DFT results

| compound | symmetry | system | functional | remark | result |
|---|---|---|---|---|---|
| Sc2Hf2PdPt11 | I4/mmm | - | MS0 | doubtful: it includes the strain energy of another functional's geometry | energy of mixing from ScHfPt6 and ScHfPd6 in the P4/mmm structure -4.436 meV/atom |
| H4MnO2Cl2 | C2/m, No. 12 | neutral vacancy on the H sublattice (V_H), relative to the pure elements, supercell of 36 atoms | DFT (r2SCAN) | not the ground state | formation energy 1.65 eV |
| Sn2ZnNa2S6 | Fdd2, No. 43 | Hg on the Na site (Hg_Na), 1/8 substitution | DFT (PBEsol) | - | substitution energy 2.83 eV |
| InPd2Tm2 | P4/mbm, No. 127 | - | DFT (PBEsol) | - | volume 21.2 Å³ per atom |
| RuS | P4/nmm | - | HSE06+D3(BJ) | doubtful: it includes the strain energy of another functional's geometry | formation energy -0.48 eV per atom |
| Cd2GeAs4 | Pnma | Sb substituting for Cd, 1 in 8 | r²SCAN+rVV10 | doubtful | substitution energy 1.63 eV |
| Zn6PdNiRh4 | I4/mmm, No. 139 | - | DFT (r2SCAN) | - | calculated band gap 0.00 eV |
| Zn2La4O | I4/mmm, No. 139 | - | hybrid DFT (HSE06) | - | calculated band gap 0.00 eV |